Relaxed structures from a DFT study of atomic Si adsorbed on Si-terminated Mo3Si(110) precovered with 17.7 F per nm²

They can include metastable forms and reference structures, such as a clean host or a free molecule. Learned potentials proposed many of the starting structures, and made any amorphous part.

A slab (F24Mo48Si25), relaxed in rev-vdW-DF2 with the first 32 atoms held:
97
Lattice="11.9807 0 0 -3.9936 11.2955 0 0 0 22.5" pbc="T T F"
Si 5.99 0 6
Si 9.984 1.412 6
Si 1.997 2.824 6
Si 5.99 4.236 6
Si -1.997 5.648 6
Si 1.997 7.06 6
Si 5.99 8.472 6
Si -1.997 9.884 6
Mo 0.499 0.706 6.865
Mo 3.494 0.706 6.865
Mo -0.499 3.53 6.865
Mo 8.486 3.53 6.865
Mo 4.493 6.354 6.865
Mo 7.488 6.354 6.865
Mo 0.499 9.178 6.865
Mo 3.494 9.178 6.865
Mo 7.987 0.706 7.729
Mo 5.99 2.118 7.729
Mo 3.994 3.53 7.729
Mo 1.997 4.942 7.729
Mo 0 6.354 7.729
Mo -1.997 7.766 7.729
Mo 7.987 9.178 7.729
Mo 5.99 10.589 7.729
Mo 1.498 2.118 8.594
Mo 10.483 2.118 8.594
Mo 6.489 4.942 8.594
Mo 9.485 4.942 8.594
Mo 2.496 7.766 8.594
Mo 5.491 7.766 8.594
Mo -1.498 10.589 8.594
Mo 1.498 10.589 8.594
Si 0.004 0.002 9.45
Si 4.026 1.434 9.409
Si 7.964 2.812 9.44
Si 0.018 4.259 9.407
Si 3.969 5.62 9.387
Si 7.998 7.059 9.421
Si -0.015 8.435 9.398
Si 4.024 9.935 9.466
Mo 6.535 0.721 10.387
Mo 9.482 0.712 10.419
Mo 5.462 3.459 10.405
Mo 2.558 3.597 10.415
Mo -1.498 6.46 10.429
Mo -2.565 9.166 10.386
Mo 6.516 9.257 10.354
Mo 1.399 6.271 10.45
Mo 9.974 3.592 11.023
Mo 5.978 6.404 11.006
Mo 3.965 7.753 10.988
Mo 1.936 9.176 11.048
Mo -0.071 10.562 11.039
Mo 2.018 0.801 11.084
Mo -0.005 2.124 11.101
Mo 7.96 4.922 11.195
Mo 4.461 1.882 11.98
Mo 7.626 2.198 11.994
Mo 0.258 4.68 12.011
Mo 3.733 5.146 11.957
Mo 8.331 7.658 11.958
Mo -0.387 7.988 12.022
Mo 7.519 10.611 12.08
Mo 4.381 10.491 12.161
Si 2.043 6.97 12.802
F 6.448 7.131 12.937
Si 1.913 2.371 13.182
Si 9.547 5.324 13.187
Si 10.74 2.075 13.339
Si 3.268 8.791 13.27
Si -1.12 10.394 13.334
Si 6.739 4.742 13.488
F 5.049 4.717 13.603
F -2.755 10.503 13.617
F 5.526 1.043 13.738
F 9.113 1.988 13.686
F 1.394 3.901 13.718
F -0.826 5.473 13.732
F 3.502 2.688 13.785
F 9.15 6.874 13.84
F 11.086 0.564 13.939
F 6.872 3.143 13.945
F 2.833 5.859 13.852
F 0.778 7.237 13.881
F -1.113 8.789 13.91
F 7.146 9.352 13.981
Si 6.877 0.078 14.114
Si 5.536 9.671 14.351
F 1.462 1.596 14.511
F 9.13 4.478 14.495
F -0.807 2.935 14.611
F -0.546 11.082 14.65
F 6.908 5.51 14.874
F 2.049 10.204 14.908
F 5.144 8.249 15.027
F 7.423 0.912 15.358
F 5.647 10.583 15.654

A slab (F24Mo48Si25), relaxed in rev-vdW-DF2 with the first 32 atoms held:
97
Lattice="11.9807 0 0 -3.9936 11.2955 0 0 0 22.5" pbc="T T F"
Si 5.99 0 6
Si 9.984 1.412 6
Si 1.997 2.824 6
Si 5.99 4.236 6
Si -1.997 5.648 6
Si 1.997 7.06 6
Si 5.99 8.472 6
Si -1.997 9.884 6
Mo 0.499 0.706 6.865
Mo 3.494 0.706 6.865
Mo -0.499 3.53 6.865
Mo 8.486 3.53 6.865
Mo 4.493 6.354 6.865
Mo 7.488 6.354 6.865
Mo 0.499 9.178 6.865
Mo 3.494 9.178 6.865
Mo 7.987 0.706 7.729
Mo 5.99 2.118 7.729
Mo 3.994 3.53 7.729
Mo 1.997 4.942 7.729
Mo 0 6.354 7.729
Mo -1.997 7.766 7.729
Mo 7.987 9.178 7.729
Mo 5.99 10.589 7.729
Mo 1.498 2.118 8.594
Mo 10.483 2.118 8.594
Mo 6.489 4.942 8.594
Mo 9.485 4.942 8.594
Mo 2.496 7.766 8.594
Mo 5.491 7.766 8.594
Mo -1.498 10.589 8.594
Mo 1.498 10.589 8.594
Si 0.011 0.024 9.433
Si 3.981 1.424 9.424
Si 7.989 2.809 9.381
Si 0.01 4.246 9.45
Si 3.988 5.607 9.428
Si 8.005 7.062 9.448
Si -0.048 8.444 9.427
Si 3.982 9.907 9.433
Mo 9.461 0.668 10.347
Mo 1.484 6.343 10.326
Mo 6.505 9.226 10.271
Mo 6.532 0.749 10.39
Mo 5.447 3.449 10.351
Mo 2.542 3.584 10.417
Mo -1.492 6.395 10.413
Mo -2.535 9.119 10.421
Mo 4.004 7.753 11.033
Mo 0.028 10.592 11.018
Mo 2.045 0.672 11.061
Mo 0.025 2.149 11.143
Mo 10.039 3.512 11.099
Mo 7.933 4.892 11.056
Mo 6.011 6.359 11.112
Mo 1.968 9.118 11.093
Mo 7.73 2.26 11.925
Mo 7.461 10.694 11.931
Mo 4.462 2.03 12.01
Mo 0.633 4.85 12.015
Mo 3.492 5.163 12.076
Mo 8.419 7.714 12.069
Mo -0.44 7.817 12.067
Mo 4.379 10.462 12.108
Si 5.985 8.552 12.749
Si 9.972 1.289 12.968
Si 1.926 7.041 12.968
Si 1.909 10.828 12.989
F 0.841 2.086 13.216
F 5.426 5.618 13.154
F 2.342 0.074 13.348
Si 6.668 4.23 13.483
F 9.55 4.254 13.455
Si 3.479 8.718 13.56
F 5.43 0.97 13.728
F 5.269 3.359 13.707
F 3.148 2.275 13.789
Si 1.912 3.406 13.785
F -0.838 9.315 13.834
F 8.746 6.346 13.877
F 8.937 0.245 13.956
F 7.499 2.684 13.973
F -1.034 6.975 14.036
F -3.059 8.679 14.05
F 3.164 4.636 14.136
F -0.323 4.822 14.067
F -3.78 10.833 14.077
Si -2.251 10.123 14.249
F 10.516 2.025 14.297
Si -1.827 5.53 14.3
F 6.147 8.075 14.311
F 1.615 10.057 14.433
F 1.533 6.845 14.555
F 6.966 4.87 14.911
F 1.409 3.316 15.293
F 9.957 5.345 15.844
F -2.001 10.378 15.778

A slab (F24Mo48Si25), relaxed in rev-vdW-DF2 with the first 32 atoms held:
97
Lattice="11.9807 0 0 -3.9936 11.2955 0 0 0 22.5" pbc="T T F"
Si 5.99 0 6
Si 9.984 1.412 6
Si 1.997 2.824 6
Si 5.99 4.236 6
Si -1.997 5.648 6
Si 1.997 7.06 6
Si 5.99 8.472 6
Si -1.997 9.884 6
Mo 0.499 0.706 6.865
Mo 3.494 0.706 6.865
Mo -0.499 3.53 6.865
Mo 8.486 3.53 6.865
Mo 4.493 6.354 6.865
Mo 7.488 6.354 6.865
Mo 0.499 9.178 6.865
Mo 3.494 9.178 6.865
Mo 7.987 0.706 7.729
Mo 5.99 2.118 7.729
Mo 3.994 3.53 7.729
Mo 1.997 4.942 7.729
Mo 0 6.354 7.729
Mo -1.997 7.766 7.729
Mo 7.987 9.178 7.729
Mo 5.99 10.589 7.729
Mo 1.498 2.118 8.594
Mo 10.483 2.118 8.594
Mo 6.489 4.942 8.594
Mo 9.485 4.942 8.594
Mo 2.496 7.766 8.594
Mo 5.491 7.766 8.594
Mo -1.498 10.589 8.594
Mo 1.498 10.589 8.594
Si 3.985 1.428 9.418
Si 7.963 2.809 9.395
Si 0.025 4.253 9.424
Si 3.987 5.619 9.419
Si 8.012 7.102 9.386
Si -0.012 8.446 9.447
Si 4.015 9.9 9.408
Si 0.044 0.024 9.476
Mo 6.546 9.246 10.277
Mo 9.477 0.634 10.4
Mo 6.554 0.784 10.408
Mo 5.43 3.439 10.409
Mo 2.525 3.608 10.409
Mo 1.451 6.317 10.41
Mo -1.489 6.408 10.405
Mo -2.544 9.138 10.45
Mo 9.962 3.56 10.995
Mo 8.011 4.952 10.999
Mo 5.995 6.346 11.05
Mo 0.06 10.6 11.023
Mo 3.961 7.748 11.103
Mo 2.017 9.255 11.087
Mo 2.021 0.733 11.212
Mo -0.073 2.124 11.18
Mo 4.408 1.867 12.006
Mo 7.753 2.329 11.968
Mo 0.353 4.843 11.998
Mo 3.623 5.153 12.006
Mo 8.265 7.557 12.039
Mo -0.418 7.787 12.045
Mo 4.437 10.403 11.987
Mo 7.53 10.627 12.042
Si 5.983 8.478 12.618
Si 6.147 4.375 12.701
Si 1.86 2.284 13.202
Si 1.983 10.821 13.183
Si 2.759 7.586 13.341
Si -1.666 10.765 13.347
Si 10.622 1.857 13.381
F -0.907 9.288 13.548
F 1.65 3.922 13.578
F 5.673 1.131 13.681
F 8.926 1.781 13.658
F 6.973 3.419 13.825
F 4.899 4.604 13.81
F 1.138 7.608 13.763
F 3.463 2.446 13.853
F 2.895 6.003 13.913
F -3.138 10.214 13.908
F 3.589 10.924 13.885
F 10.776 0.292 13.973
F -0.347 5.056 14.089
F -1.322 7.107 14.116
F 9.251 4.751 14.409
F 1.363 10.141 14.494
F 1.173 1.753 14.561
Si 7.724 7.442 14.591
F 3.424 8.297 14.614
F 2.976 0.048 14.693
F 10.859 2.686 14.731
Si -1.618 5.741 14.953
F 6.629 6.325 14.98
F 7.406 8.662 15.574
F 9.002 6.745 15.678
F -0.997 5.55 16.381

A slab (F24Mo48Si24), relaxed in rev-vdW-DF2 with the first 32 atoms held:
96
Lattice="11.9807 0 0 -3.9936 11.2955 0 0 0 22.5" pbc="T T F"
Si 5.99 0 6
Si 9.984 1.412 6
Si 1.997 2.824 6
Si 5.99 4.236 6
Si -1.997 5.648 6
Si 1.997 7.06 6
Si 5.99 8.472 6
Si -1.997 9.884 6
Mo 0.499 0.706 6.865
Mo 3.494 0.706 6.865
Mo -0.499 3.53 6.865
Mo 8.486 3.53 6.865
Mo 4.493 6.354 6.865
Mo 7.488 6.354 6.865
Mo 0.499 9.178 6.865
Mo 3.494 9.178 6.865
Mo 7.987 0.706 7.729
Mo 5.99 2.118 7.729
Mo 3.994 3.53 7.729
Mo 1.997 4.942 7.729
Mo 0 6.354 7.729
Mo -1.997 7.766 7.729
Mo 7.987 9.178 7.729
Mo 5.99 10.589 7.729
Mo 1.498 2.118 8.594
Mo 10.483 2.118 8.594
Mo 6.489 4.942 8.594
Mo 9.485 4.942 8.594
Mo 2.496 7.766 8.594
Mo 5.491 7.766 8.594
Mo -1.498 10.589 8.594
Mo 1.498 10.589 8.594
Si 0.008 0.029 9.435
Si 3.979 1.432 9.425
Si 7.993 2.805 9.383
Si 3.991 5.617 9.434
Si -0.042 8.443 9.42
Si 3.988 9.905 9.403
Si -0.001 4.232 9.452
Si 8.011 7.054 9.452
Mo 1.477 6.331 10.274
Mo 6.525 9.215 10.265
Mo 9.461 0.642 10.38
Mo 6.521 0.767 10.393
Mo 5.445 3.462 10.358
Mo 2.534 3.596 10.424
Mo -1.466 6.397 10.42
Mo -2.539 9.113 10.424
Mo 7.946 4.893 11.048
Mo 0.003 10.583 10.997
Mo 2.033 0.665 11.052
Mo 10.05 3.517 11.115
Mo 6.013 6.366 11.108
Mo 4.008 7.779 11.084
Mo 1.975 9.16 11.077
Mo 0.019 2.159 11.171
Mo 7.718 2.269 11.935
Mo 7.482 10.646 11.937
Mo 4.437 2.041 12.016
Mo 0.673 4.927 12.035
Mo 4.402 10.417 12.03
Mo 3.512 5.163 12.072
Mo 8.392 7.746 12.085
Mo -0.391 7.809 12.069
Si 2.072 7.184 12.808
Si 5.927 8.492 12.775
Si 9.939 1.217 12.981
Si 2.028 10.708 13.012
F 5.488 5.495 13.175
F 2.298 0.091 13.302
F 0.769 2.161 13.261
Si 6.649 4.109 13.512
F 9.613 4.242 13.522
F 5.153 0.69 13.68
F 3.097 2.279 13.78
F 5.268 3.22 13.79
Si 1.901 3.446 13.803
F 8.775 6.349 13.849
F 8.919 0.087 13.913
F -0.758 9.409 13.917
F 7.489 2.524 13.995
F -0.994 7.023 14.046
F 3.185 4.65 14.133
F -0.265 4.896 14.111
F -2.981 8.688 14.062
F -3.78 10.811 14.088
F 10.432 1.932 14.335
Si -1.792 5.565 14.314
Si -2.222 10.154 14.273
F 2.189 7.37 14.409
F 5.848 8.156 14.36
F 2.362 10.082 14.462
F 7.04 4.753 14.913
F 1.428 3.369 15.322
F -2.002 10.47 15.795
F 9.984 5.431 15.862
